tetragonal SrNi$_{2}$P$_{2}$ (space group I4/mmm), +1.2% (110) biaxial strain | GGA-PBEsol | density of states within about 0.2 eV of the Fermi level: 0.624 states/eV per atom | energy relative to the unstrained cell: 1.258 meV/atom | mean in-plane stress, positive in tension: 1.086 GPa
Pb2VO4 (space group I4/mmm) | optB86b-vdW | density of states within about 0.2 eV of the Fermi level: 0.308 states/eV per atom | spin polarisation near the Fermi level: 86.25 % | largest spin moment on one atom: 0.919 μB
Ni3Cu2Co2 (space group C2/m) | r2SCAN meta-GGA | density of states within about 0.2 eV of the Fermi level: 0.777 states/eV per atom | spin polarisation near the Fermi level: -61.08 % | largest spin moment on one atom: 2.031 μB
tetragonal Pt$_{2}$NiGa (space group P4/mmm) | r²SCAN+SOC | density of states within about 0.2 eV of the Fermi level: 0.513 states/eV per atom | largest spin moment on one atom: 0.648 μB | largest orbital moment on one atom, in size: 0.022 μB